Computed values

LaF3(0001), reaction La(CH3)* + F* + Al(CH3)3(g) → La(CH3)2* + AlF(CH3)2(g) at a top La atom (originally bonded to 9 F), 1.33 nm² cell; rev-vdW-DF2//r2SCAN+rVV10 (remark: not checked against measurements); reaction energy of the ligand's uptake: 0.88 eV
amorphous HfF4, reaction Hf* + TMEDA(g) → Hf(TMEDA)* (TMEDA = tetramethylethylenediamine) at a top Hf atom (originally bonded to 6 F), 1.39 nm² cell; ωB97M-V//r2SCAN+rVV10 (remark: not checked against measurements; one site of one small amorphous model); reaction energy of the ligand's uptake: -2.46 eV
amorphous Al2O3 (7.2 F nm⁻²), reaction Al* + F* + CH4(g) → Al(CH3)* + HF(g) at a top Al atom (originally bonded to 2 O and 2 F), 1.11 nm² cell; ωB97M-V//r2SCAN+rVV10 (remark: not checked against measurements; one patch of a glass that a learned potential made; the surface is metastable, as it has a lower form); reaction energy of the ligand's uptake: 1.82 eV
NiCl2(10-14), reaction Ni* + Cl* + NH3(g) → Ni(NH2)* + HCl(g) at a top Ni atom (originally bonded to 5 Cl), 1.44 nm² cell; RPBE//r2SCAN+rVV10 (remark: not checked against measurements); reaction energy of the ligand's uptake: 0.65 eV
clean MgO(100) slab, reaction Mg(Me2amd)* + H(Me2amd)(g) → Mg(Me2amd)2* + H* (on O) (Me2amd = N,N'-dimethylacetamidinate) at a top Mg atom (originally bonded to 5 O), 1.41 nm² cell; HSE06-D3(BJ)//r2SCAN+rVV10 (remark: not checked against measurements; a state may be metastable); reaction energy of the ligand's uptake: -0.32 eV
CoCl2(10-14), reaction Co* + pyridine(g) → Co(py)* (py = pyridine) at a top Co atom (originally bonded to 5 Cl), 1.49 nm² cell; ωB97M-V//r2SCAN+rVV10 (remark: not checked against measurements); reaction energy of the ligand's uptake: -1.30 eV
ZnF2(110), reaction Zn* + F* + Sn(acac)2(g) → Zn(acac)* + SnF(acac)(g) at a top Zn atom (originally bonded to 5 F), 1.65 nm² cell; ωB97M-V//r2SCAN+rVV10 (remark: not checked against measurements); reaction energy of the ligand's uptake: -0.63 eV
β-ZrF4(100), reaction Zr* + F* + CF3COOH(g) → Zr(CF3COO)* + HF(g) at a top Zr atom (originally bonded to 6 F), 1.54 nm² cell; ωB97M-V//r2SCAN+rVV10 (remark: not checked against measurements); reaction energy of the ligand's uptake: -0.43 eV
InF3(01-12), reaction In(NMe2)2* + F* + Ga(NMe2)3(g) → In(NMe2)3* + GaF(NMe2)2(g) at a top In atom (originally bonded to 6 F), 1.17 nm² cell; HSE06-D3(BJ)//r2SCAN+rVV10 (remark: not checked against measurements; a state may be metastable); reaction energy of the ligand's uptake: 0.22 eV
unmodified β-Ga2O3(010) surface, reaction Ga(CH3COO)2* + CH3COOH(g) → Ga(CH3COO)3* + H* (on O) at a top Ga atom (originally bonded to 3 O), 1.37 nm² cell; HSE06-D3(BJ)//r2SCAN+rVV10 (remark: not checked against measurements; a state may be metastable; the surface is metastable, as it has a lower form); reaction energy of the ligand's uptake: -1.91 eV
amorphous AlOF, reaction Al* + F* + H2(g) → AlH* + HF(g) at a top Al atom (originally bonded to 4 F and 2 O), in a rebuilt form of the surface, 1.39 nm² cell; r2SCAN+rVV10 (remark: not checked against measurements; one site of one small amorphous model); reaction energy of the ligand's uptake: 2.01 eV
chlorinated m-HfO2(-111), Cl areal density 9.2 × 10¹⁴ cm⁻², reaction Hf(OCH3)* + Cl* + CH3OH(g) → Hf(OCH3)2* + HCl(g) at a top Hf atom (originally bonded to 4 O and 3 Cl), 1.31 nm² cell; HSE06-D3(BJ)//r2SCAN+rVV10 (remark: not checked against measurements; includes the strain of a crowded layer; may include a rearrangement of the surface); reaction energy of the ligand's uptake: -0.21 eV
α-AlF3(01-12) at its fivefold site, reaction Al(NMe3)* + NMe3(g) → Al(NMe3)2* at a top Al atom (originally bonded to 5 F), 1.92 nm² cell; RPBE//r2SCAN+rVV10 (remark: not checked against measurements; a state may be metastable); reaction energy of the ligand's uptake: 0.77 eV
SrF2(111), reaction Sr* + F* + H(Me2amd)(g) → Sr(Me2amd)* + HF(g) (Me2amd = N,N'-dimethylacetamidinate) at a top Sr atom (originally bonded to 7 F), 1.29 nm² cell; r2SCAN+rVV10 (remark: not checked against measurements); reaction energy of the ligand's uptake: 1.40 eV
fluorinated wurtzite ZnO(10-10), with 11.9 F per nm², reaction Zn(N2H4)* + N2H4(g) → Zn(N2H4)2* at a top Zn atom (originally bonded to 4 F and 1 O), 1.34 nm² cell; rev-vdW-DF2//r2SCAN+rVV10 (remark: not checked against measurements; a state may be metastable; the surface is metastable, as it has a lower form); reaction energy of the ligand's uptake: -1.38 eV
SnF4(001), reaction Sn(NMe2)* + F* + HNMe2(g) → Sn(NMe2)2* + HF(g) at a top Sn atom (originally bonded to 6 F), 1.65 nm² cell; RPBE//r2SCAN+rVV10 (remark: not checked against measurements; a state may be metastable); reaction energy of the ligand's uptake: 1.15 eV
β-Si3N4(0001) with 6.0 F and 6.0 NH per nm², reaction Si* + F* + Ga(NMe2)3(g) → Si(NMe2)* + GaF(NMe2)2(g) at a top Si atom (originally bonded to 3 N and 1 F), 1.50 nm² cell; RPBE//r2SCAN+rVV10 (remark: not checked against measurements); reaction energy of the ligand's uptake: 0.61 eV
ScF3(100) at its fivefold site, reaction Sc* + F* + HNMe2(g) → Sc(NMe2)* + HF(g) at a top Sc atom (originally bonded to 5 F), 1.62 nm² cell; HSE06-D3(BJ)//r2SCAN+rVV10 (remark: not checked against measurements; a state may be metastable); reaction energy of the ligand's uptake: 1.15 eV
fluorinated rutile SnO2(110) (9.3 F/nm²), reaction Sn* + F* + SiH4(g) → SnH* + SiH3F(g) at a top Sn atom (originally bonded to 5 O and 1 F), 1.29 nm² cell; r2SCAN+rVV10 (remark: not checked against measurements; a state may be metastable; sensitive to the slab's thickness); reaction energy of the ligand's uptake: -0.67 eV
amorphous SiO2 with 4.1 F per nm², reaction Si* + F* + SiH4(g) → SiH* + SiH3F(g) at a top Si atom (originally bonded to 3 O and 1 F), 1.45 nm² cell; RPBE//r2SCAN+rVV10 (remark: not checked against measurements; one patch of a glass that a learned potential made); reaction energy of the ligand's uptake: 0.20 eV
pristine monoclinic HfO2(-111), reaction Hf(tfac)3* + Htfac(g) → Hf(tfac)4* + H* (on O) (tfac = trifluoroacetylacetonate) at a top Hf atom (originally bonded to 6 O), 1.31 nm² cell; r2SCAN+rVV10 (remark: not checked against measurements; a state may be metastable; crowded by its periodic images); reaction energy of the ligand's uptake: -1.77 eV
ZrF4 (β polymorph), (100) surface, reaction Zr(hfac)2* + F* + Hhfac(g) → Zr(hfac)3* + HF(g) at a top Zr atom (originally bonded to 6 F), 1.54 nm² cell; rev-vdW-DF2//r2SCAN+rVV10 (remark: not checked against measurements; a state may be metastable; crowded by its periodic images); reaction energy of the ligand's uptake: 0.69 eV
LaCl3(10-10), reaction La* + CO(g) → La(CO)* at a top La atom (originally bonded to 8 Cl), 1.96 nm² cell; rev-vdW-DF2//r2SCAN+rVV10 (remark: not checked against measurements); reaction energy of the ligand's uptake: -0.47 eV
clean NiO(100) slab, reaction Ni(acnac)* + Hacnac(g) → Ni(acnac)2* + H* (on O) (acnac = 4-iminopent-2-en-2-olate) at a top Ni atom (originally bonded to 5 O), 1.38 nm² cell; RPBE//r2SCAN+rVV10 (remark: not checked against measurements); reaction energy of the ligand's uptake: 0.05 eV